First-principles data

Calculations on a Zn atom (neighbours O at 1.95, 1.95, 1.97 and 2.09 Å; nearest metal In at 2.85 Å; 2.23 Å from the defect) at an O vacancy (charge +2; the missing O was bonded to 2 In and 2 Zn; nearest metals In at 2.1 Å, Zn at 2.2 Å, In at 2.6 Å, Zn at 2.8 Å and In at 3.4 Å) in amorphous 5:1:3 indium-gallium-zinc oxide with HSE06 ΔSCF on r2SCAN geometries (remark: not checked against measurements; a learned potential made the glass; without the cell's charged background, about 0.2 eV higher per unit of positive charge) yield a core-level Zn 2p binding-energy shift (relative to its element's mean in the defect-free film) of 0.58 eV. With LAK ΔSCF on r2SCAN geometries, we obtain for a Zn atom (neighbours O at 1.92, 1.96 and 2.00 Å; H at 1.65 Å; nearest metal Zn at 2.62 Å; 1.65 Å from the defect) at an O vacancy holding one H (charge +1; as H on metal; the missing O was bonded to 1 Ga and 3 Zn; nearest metals Zn at 1.8 Å, Zn at 1.9 Å, Zn at 2.8 Å, Ga at 3.0 Å and Zn at 3.2 Å) in amorphous Ga-Zn oxide (Ga:Zn = 1:2) (remark: not checked against measurements; a learned potential made the glass; includes a lasting rearrangement of the glass; without the cell's charged background, about 0.2 eV higher per unit of positive charge) a core-level Zn 2p binding-energy shift (relative to its element's mean in the defect-free film) of 0.31 eV. With r2SCAN ΔSCF, we obtain for a Zn atom (neighbours O at 1.94, 2.02, 2.05 and 2.23 Å; H at 1.66 Å; nearest metal In at 2.90 Å; 1.66 Å from the defect) at an O vacancy holding two H (charge 0; as two H on metals; the missing O was bonded to 2 In and 1 Zn; nearest metals Zn at 1.8 Å, In at 1.9 Å, In at 2.4 Å, In at 3.1 Å and Zn at 3.6 Å) in amorphous oxide of In and Zn in the atomic ratio 1:2 (remark: not checked against measurements; a learned potential made the glass) a core-level Zn 2p binding-energy shift (relative to its element's mean in the defect-free film) of 0.06 eV. With LAK ΔSCF on r2SCAN geometries, we obtain for a Zn atom (with a share of the trapped electrons; neighbours O at 1.98, 2.01 and 2.08 Å; nearest metal Ga at 2.50 Å; 1.42 Å from the defect) at an O vacancy with one H 2.4 Å away (charge -1; as H on metal; the missing O was bonded to 2 Ga and 1 Zn; the metals nearest to the vacant site are Zn at 1.4 Å, Ga at 1.4 Å, Ga at 2.0 Å, Zn at 3.4 Å and Zn at 3.7 Å) in amorphous InGaZnO4 (cooled at 3 K/ps) (remark: not checked against measurements; a learned potential made the glass; it may ionize in a larger cell; metals trap two of the electrons, and in HSE06 such forms are almost never as stable as charge +1; without the cell's charged background, about 0.2 eV higher per unit of positive charge) a core-level Zn 2p binding-energy shift (relative to its element's mean in the defect-free film) of -0.38 eV. Calculations on a Zn atom (neighbours O at 1.92, 1.92 and 1.93 Å; H at 1.67 Å; nearest metal Zn at 2.62 Å; 1.67 Å from the defect) at an O vacancy holding two H (charge +2; as one H on metal and a hydroxyl; the missing O was bonded to 1 In, 1 Ga and 2 Zn; nearest metals Zn at 1.9 Å, Zn at 2.0 Å, Ga at 2.2 Å, In at 2.4 Å and Ga at 3.5 Å) in amorphous 1:4:1 indium-gallium-zinc oxide with LAK ΔSCF on r2SCAN geometries (remark: not checked against measurements; a learned potential made the glass; the structure isn't a minimum in HSE06; without the cell's charged background, about 0.2 eV higher per unit of positive charge) yield a core-level Zn 2p binding-energy shift (relative to its element's mean in the defect-free film) of 0.42 eV. With PBEsol ΔSCF on r2SCAN geometries, we obtain for Al replacing Zn in sphalerite SeZn (charge +1, atom: Zn with 4 Se at 2.44 to 2.51 Å, 4.0 Å from the defect) (remark: such values missed their lab check, which had only other elements) a core-level Zn 2p binding-energy shift (relative to the perfect crystal) of 0.37 eV. With HSE06 ΔSCF on r2SCAN geometries, we obtain for a Zn atom (with a share of the trapped electrons; neighbours O at 1.89 and 2.11 Å; nearest metal Zn at 2.40 Å; 4.18 Å from the defect) at interstitial H (charge -1; as a hydroxyl; nearest metals Zn at 2.3 Å, Zn at 2.3 Å, Ga at 2.4 Å, Zn at 2.4 Å and Zn at 2.6 Å) in amorphous oxide of Ga and Zn in the atomic ratio 1:5 (remark: not checked against measurements; a learned potential made the glass; it may ionize in a larger cell; metals trap two of the electrons, and in HSE06 such forms are almost never as stable as charge +1; without the cell's charged background, about 0.2 eV higher per unit of positive charge) a core-level Zn 2p binding-energy shift (relative to its element's mean in the defect-free film) of -0.46 eV. Calculations on a Zn atom (with a share of the trapped electrons; neighbours O at 1.98, 2.09 and 2.12 Å; nearest metal Zn at 2.55 Å; 1.58 Å from the defect) at an O vacancy (charge 0; the missing O was bonded to 1 In, 1 Ga and 2 Zn; nearest metals Zn at 1.6 Å, Zn at 1.7 Å, In at 2.2 Å, Ga at 2.4 Å and Zn at 2.8 Å) in amorphous In-Ga-Zn oxide (In:Ga:Zn = 1:3:6) with HSE06 ΔSCF on r2SCAN geometries (remark: not checked against measurements; a learned potential made the glass) yield a core-level Zn 2p binding-energy shift (relative to its element's mean in the defect-free film) of -0.13 eV.